[r2SCAN on r2SCAN+rVV10 geometries] bare (110)-oriented molybdenum surface, O atom (bonded to C, and to 3 Mo of the surface) of intact adsorbed acetic acid, coverage 0.89 per nm²: initial-state Bader charge of O (no core hole) = -1.17 e, final-state Bader charge of O, including the core-hole charge = -0.77 e, number of electrons gained by the adsorbate on core-hole formation from Bader analysis, which overestimates the charge transfer = 0.60
[ωB97M(2)//PBE0-D3(BJ)] gas-phase reaction Zn(nPr)2 → Zn(nPr) + nPr (remark: the same calculation in ωB97M-V missed its lab check): bond dissociation energy at 298 K (as an enthalpy) = 290.3 kJ/mol
[transition-state theory on rev-vdW-DF2//r2SCAN+rVV10] SiOCH model surface of methylated a-SiO2 (2.8 Si-CH3/nm², 1.4 OH/nm²), reaction Hacac → acac* + H* (by O-H scission, opening one of the surface's Si-O bonds; Hacac = acetylacetone (enol)), 1.45 nm² cell, gas at 10 Pa (remark: this method missed its lab check on sticking probabilities; a lower path may exist; one patch of a glass that a learned potential made; the slab may have a lower form; with estimated vibrations): log10 of the first-order rate constant for reaction of the adsorbed species, in s⁻¹, at 250 °C = -4.2
[DD-r2SCAN] monoclinic ZrO2 (P21/c), Ta on Zr's site, in its lowest form at each charge (remark: the supercell may bias an open shell's anisotropy; not checked against measurements): formation energy sensitivity to equibiaxial tensile strain in the (001) plane for the defect with charge 0, ∂E_form/∂ε = 59 meV/%, strain derivative of the defect formation energy under uniaxial tension along [100], charge state 0 = 9 meV/%
[LAK on r2SCAN geometries] amorphous In-Zn-O with In:Zn = 1:1, In atom (bonded to 5 O; to 6 O without the defect; 2.61 Å from the defect) at an O vacancy (charge +2; the missing O was bonded to 3 In; nearest metals In at 1.9 Å, In at 2.1 Å, In at 2.6 Å, Zn at 2.9 Å and Zn at 3.3 Å) (remark: such values missed their lab check, which had only other elements; a learned potential made the glass): quadrupole coupling constant C_Q of ¹¹⁵In = -167 MHz
[r2SCAN meta-GGA] a-InGaZnO4 (low density, 5.24 g/cc), O atom (bonded to 1 Ga and 2 Zn; 2.99 Å from the defect) at an O vacancy holding one H (charge +1; as H on metal; the missing O was bonded to 1 In, 1 Ga and 1 Zn; nearest metals Ga at 1.5 Å, Zn at 2.4 Å, In at 3.3 Å, Zn at 3.4 Å and Zn at 3.4 Å) (remark: not checked against measurements; a learned potential made the glass; without the cell's charged background, about 0.2 eV higher per unit of positive charge; with the core hole its sign may differ): initial-state O 1s binding energy relative to the average for oxygen in the defect-free film = -0.13 eV, initial-state O 1s core-level binding energy shift relative to the same atom in the defect-free structure = 0.25 eV
[r2SCAN+rVV10] EtCOOH adsorbed on hydroxylated α-Al2O3(0001), with 15.3 bridging OH per nm², coverage 0.73 per nm², intact: total Bader charge summed over the adsorbate atoms, net of nuclear charge = -0.06 e, vacuum-level change caused by the adsorbate = 0.00 eV
[r2SCAN meta-GGA] polar orthorhombic (Pca21) HfO2 with Ce on 6.25% of the cation sites, stress-free, one quasi-random Hf30Ce2O64 cell, uniform polarization reversal through the tetragonal structure (remark: the same calculation in r2SCAN+rVV10 missed its lab check; real films switch at far lower fields): ideal coercive field from the steepest point of the switching energy profile, forward = 16.8 MV/cm, intrinsic switching field from the maximum slope of the energy path, backward = 16.5 MV/cm
[DD-PBE0 on HSE06 geometries] monoclinic HfO2 (P21/c), Ta on Hf's site, charge 0, spin 1/2, about C1 symmetry, nucleus: Ta with 7 O at 2.01 to 2.22 Å, part of the defect and with the most spin (remark: transition-metal guests' couplings missed their lab check; much of the isotropic part may be the PAW potential's error; the PAW potential made test molecules' isotropic parts too large; the orbital term is left out, and may be large; the isotropic part lacks core polarization): ¹⁸¹Ta isotropic hyperfine constant a = -544 MHz
[rev-vdW-DF2] AlI(ads) on IrAl(110) with Al/Ir termination (remark: this method missed its lab check on binding energies): harmonic free energy of adsorption at 10 Pa and 200 °C = -2.14 eV, harmonic free energy of adsorption at 10 Pa and 300 °C = -1.89 eV, harmonic free energy of adsorption at 10 Pa and 400 °C = -1.64 eV
[r2SCAN meta-GGA] Al4Mo (Cm), r2SCAN structure, axes c < a < b: ρλ product (constant mean free path, from the direction-averaged conductivity) = 35.8 ×10⁻¹⁶ Ω m²
[r2SCAN+rVV10] Hf0.5Zr0.5O2 (polar orthorhombic, Pca2_1) co-doped with Ga on 6.25% and Sc on 6.25% of cation sites, with charge-compensating vacancies on 3.12% of the O sublattice, stress-free, one quasi-random Hf14Zr14Ga2Sc2O62 cell, uniform polarization reversal with the polar and spacer layers swapping roles (remark: a more distorted form of the stress-free polar phase is lower): V_TS per cation = 33.33 Å³, calculated energy band gap (at the transition state) = 3.49 eV
[transition-state theory on r2SCAN+rVV10] Cu (111), bare, reaction [C5H4N]* + Hf(OtBu)4 → OtBu* + [C5H4N]Hf(OtBu)3* (Hf(OtBu)4 = tetrakis(tert-butoxo)hafnium) at a full inhibitor layer of pyridine (bound by pyridine → C5H4N* + ½ H2; 4.7 per nm²), 1.48 nm² cell, gas at 10 Pa (remark: not checked against measurements; a surface atom is drawn up, over an unknown barrier; from a constrained structure, not a true saddle; with estimated vibrations): log10 of the prefactor of the reaction from the adsorbed state in s⁻¹ at 250 °C = 12.7, log10 of the first-order rate constant for reaction of the adsorbed species, in s⁻¹, at 250 °C = -31.8
[DFT (PBEsol)] O_i at the 52.2° Σ75 (3 -4 0)/(2 -11 10) asymmetric GB in RuAl (CsCl type), site ranked 66 of 127 from the most stable by a learned potential, 0.75 solute atoms per nm² (remark: not checked against measurements): E(segregated) − E(most stable site in bulk RuAl) = 0.15 eV
[r2SCAN ΔSCF on r2SCAN+rVV10 geometries] pristine CoSi2(111) terminated by a complete Si–Co–Si triple layer, C atom (in C4H10AlO; bonded to 3 H and C; one of 2 alike) of reacted AlMe2(OiPr) (split into C4H10AlO (on Co and Si) and CH3 (on Si)), coverage 0.91 per nm² (remark: its lab check passed, but had no case like this; other products may be lower; the hole is probably overscreened in this small cell): C 1s BE (vs. E_F, one-point calibration to experiment) = 285.16 eV
[rev-vdW-DF2] elementary step CCHCHCHCCH2CH2CHO* + O* → CCHCHCHCCH2CH2CO* + OH* on Rh(111) (remark: this method missed its lab check): E_act vs. separately adsorbed reactants = 0.95 eV
[PBEsol ΔSCF on r2SCAN+rVV10 geometries] O(2×2)/Ru(0001) surface with hcp-site O at 1/4 ML coverage, O atom (bonded to 3 Ru of the surface) of reacted N2O (split into N2 (on Ru) and O (on Ru)), coverage 0.99 per nm² (remark: not checked against measurements; other products may be lower): ΔBE(O 1s) vs. O bonded to N in N2O(g) (adsorbate-free surface work function Φ added) = -6.22 eV
[r2SCAN meta-GGA] diamond cubic elemental silicon, Hf_i diffusion, path: the lowest for long-range travel, charge 0 (remark: a change of spin could lower the barrier; this method missed its lab check): pressure derivative of the migration barrier, dE_m/dP = 10.9 Å³, dE_m/dε for in-plane biaxial strain, (001) plane (ε > 0 in tension, min. over orientations) = -92 meV/%, biaxial strain sensitivity of the activation energy for migration, (001) plane, tension positive, signed maximum over orientations = -65 meV/%, lowest (signed) strain coefficient of the migration energy among orientations, under uniaxial tension along [110] = -117 meV/%, maximum strain derivative of the migration barrier over orientations, uniaxial stress along [110] (tensile strain positive) = 31 meV/%
[LAK + Boltzmann transport with a constant mean free path] cuprous phosphide (P6_3cm), r2SCAN structure (remark: not checked against measurements): relative resistivity change in a transverse magnetic field (orbital effect, averaged over three axes, B times mean free path of 100 T nm) = 7.3 %, relative resistivity change in a transverse magnetic field (orbital effect, averaged over three axes, B times mean free path of 1000 T nm) = 140 %, ordinary (orbital) longitudinal magnetoresistance averaged over three axes at a field–mean-free-path product of 100 T nm = 4.1 %, ordinary (orbital) longitudinal magnetoresistance averaged over three axes at a field–mean-free-path product of 1000 T nm = 37 %
[HSE06 hybrid DFT] wurtzite gallium(III) nitride, O interstitial (O_i), in its lowest form at each charge (remark: not checked against measurements): (0/-2) charge transition level above the VBM at -1.5% hydrostatic volume change = 2.826 eV, (0/-2) charge transition level above the VBM at +1.5% hydrostatic volume change = 2.819 eV, (0/-2) charge transition level above the VBM at -2% biaxial strain in the (001) plane = 2.864 eV, (0/-2) charge transition level above the VBM at +2% biaxial strain in the (001) plane = 2.759 eV, thermodynamic transition level (0/-2) relative to the valence band maximum, uniaxial stress along [100] giving -1% strain, energetically preferred orientation = 2.808 eV, thermodynamic transition level (0/-2) relative to the valence band maximum, uniaxial stress along [100] giving +1% strain, energetically preferred orientation = 2.799 eV
[ωB97M-V//ωB97X-D3(BJ)] gas-phase dissociation Se(NEtMe)(OH)⁺ → Se(OH) + NEtMe⁺ (rearranged) (remark: not checked against measurements; the ion is at best metastable): ΔE_diss(0 K) = -0.29 eV
[ωB97M(2) with measured sublimation enthalpies] reaction Ni(Me-amd)2(g) → Ni(s) + 2 CH3NC(CH3)NCH2(g) + H2(g), Me-amd: N,N'-dimethylacetamidinate (remark: the same calculation in ωB97M-V missed its lab check): heat of reaction at 298 K (ΔH) = 2.30 eV
[scalar-relativistic ωB97M-V] isolated neutral As–Ir atom pair, lowest electronic state found, head-on collision, by centre-of-mass energy (remark: not checked against measurements; lacks spin-orbit coupling, which matters here): closest-approach distance at 1 eV = 1.722 Å, closest-approach distance at 3 eV = 1.668 Å, closest-approach distance at 10 eV = 1.548 Å, closest-approach distance at 30 eV = 1.376 Å, closest-approach distance at 100 eV = 1.143 Å, closest-approach distance at 300 eV = 0.912 Å
[a collision-limit estimate on r2SCAN-D4//PBE0-D3(BJ)] gas-phase reaction SbH2Et → SbH2 + Et (remark: not checked against measurements): log₁₀ of the upper-bound high-pressure-limit rate coefficient in s⁻¹ at 200 °C = -3.2, log₁₀ of the upper-bound high-pressure-limit rate coefficient in s⁻¹ at 300 °C = 0.6, log₁₀ of the upper-bound high-pressure-limit rate coefficient in s⁻¹ at 400 °C = 3.3